DFT results

Sc5HfCo6 (Cmmm, No. 65) by r2SCAN meta-GGA -> mean Bader charge (Sc) 1.44 e, mean Bader charge (Hf) 1.28 e, mean Bader charge (Co) -1.41 e
cubic Mn-I boracite (Mn3B7O13I) by r2SCAN+U -> mean Bader charge (Mn) 1.53 e, mean Bader charge (B) 2.43 e, mean Bader charge (O) -1.61 e, mean Bader charge (I) -0.65 e
TiMnNi2Pt2Al2 (P-4m2, No. 115) by r2SCAN meta-GGA -> mean Bader charge (Ti) 1.52 e, mean Bader charge (Mn) 0.83 e, mean Bader charge (Ni) -0.63 e, mean Bader charge (Pt) -2.40 e, mean Bader charge (Al) 1.85 e
Au8In2Al (Immm) by r2SCAN meta-GGA -> mean Bader charge (Au) -0.49 e, mean Bader charge (In) 0.92 e, mean Bader charge (Al) 2.07 e
Ca2CuGe3 (Pmm2) by r2SCAN meta-GGA -> mean Bader charge (Ca) 1.41 e, mean Bader charge (Cu) -0.45 e, mean Bader charge (Ge) -0.79 e
C12H8Eu2N4O14 (C2/c, No. 15) by r2SCAN+rVV10 -> mean Bader charge (Eu) 2.24 e, mean Bader charge (C) 1.22 e, mean Bader charge (O) -1.27 e, mean Bader charge (N) -1.32 e, mean Bader charge (H) 0.49 e
SrAgScSe3 (C2/m, No. 12) by r2SCAN meta-GGA -> mean Bader charge (Ag) 0.28 e, mean Bader charge (Sr) 1.52 e, mean Bader charge (Sc) 1.82 e, mean Bader charge (Se) -1.21 e
Hf2RuRh (Pmma, No. 51) by r2SCAN meta-GGA -> mean Bader charge (Hf) 1.58 e, mean Bader charge (Ru) -1.59 e, mean Bader charge (Rh) -1.58 e
Sc8NiIn3 (P63mc, No. 186) by r2SCAN meta-GGA -> mean Bader charge (Sc) 1.30 e, mean Bader charge (Ni) -3.07 e, mean Bader charge (In) -2.44 e
Y2Rh2Zn3 (C2/m, No. 12) by r2SCAN meta-GGA -> mean Bader charge (Y) 1.64 e, mean Bader charge (Rh) -1.36 e, mean Bader charge (Zn) -0.19 e
MgAlVS4 (Imma, No. 74) by r2SCAN meta-GGA -> mean Bader charge (Mg) 1.68 e, mean Bader charge (Al) 2.37 e, mean Bader charge (V) 1.58 e, mean Bader charge (S) -1.40 e
FeRh5Pt6 (Immm, No. 71) by r2SCAN meta-GGA -> mean Bader charge (Fe) 0.96 e, mean Bader charge (Rh) 0.15 e, mean Bader charge (Pt) -0.28 e
La4IrAsS2 (P2/m, No. 10) by r2SCAN+rVV10 -> mean Bader charge (La) 1.62 e, mean Bader charge (Ir) -1.88 e, mean Bader charge (As) -1.71 e, mean Bader charge (S) -1.44 e
YAc2MoO6 (P21/c, No. 14) by r2SCAN+U -> mean Bader charge (Y) 2.17 e, mean Bader charge (Ac) 2.25 e, mean Bader charge (Mo) 1.92 e, mean Bader charge (O) -1.43 e
GaTi5Se8 (P1, No. 1) by r2SCAN meta-GGA -> mean Bader charge (Ga) 0.61 e, mean Bader charge (Ti) 1.58 e, mean Bader charge (Se) -1.06 e
CrIr3 (P63/mmc, No. 194) by r2SCAN meta-GGA -> mean Bader charge (Cr) 1.11 e, mean Bader charge (Ir) -0.37 e
Hf2TiC3 (P-3m1) by r2SCAN meta-GGA -> mean Bader charge (Hf) 2.04 e, mean Bader charge (Ti) 1.81 e, mean Bader charge (C) -1.97 e
CsCdPdF6 (Imma, No. 74) by r2SCAN meta-GGA -> mean Bader charge (Cs) 0.95 e, mean Bader charge (Cd) 1.52 e, mean Bader charge (Pd) 1.60 e, mean Bader charge (F) -0.68 e
FrPH (P1, No. 1) by r2SCAN+rVV10 -> mean Bader charge (Fr) 0.78 e, mean Bader charge (P) -0.20 e, mean Bader charge (H) -0.58 e
Pd3Cu2In2 (C2/m, No. 12) by r2SCAN meta-GGA -> mean Bader charge (Pd) -0.48 e, mean Bader charge (Cu) 0.07 e, mean Bader charge (In) 0.66 e
Ni2Si(P2O7)2 (C2/c, No. 15) by r2SCAN+U -> mean Bader charge (Ni) 1.45 e, mean Bader charge (Si) 3.38 e, mean Bader charge (P) 3.90 e, mean Bader charge (O) -1.56 e
C13H12O2 (P-1, No. 2) by r2SCAN+rVV10 -> mean Bader charge (C) 0.08 e, mean Bader charge (H) 0.11 e, mean Bader charge (O) -1.20 e
La2Cu4AuGa3 (P-4m2) by r2SCAN meta-GGA -> mean Bader charge (La) 1.57 e, mean Bader charge (Cu) -0.40 e, mean Bader charge (Au) -0.86 e, mean Bader charge (Ga) -0.23 e
TiVNi (P4/nmm, No. 129) by r2SCAN meta-GGA -> mean Bader charge (Ti) 1.19 e, mean Bader charge (V) -0.24 e, mean Bader charge (Ni) -0.95 e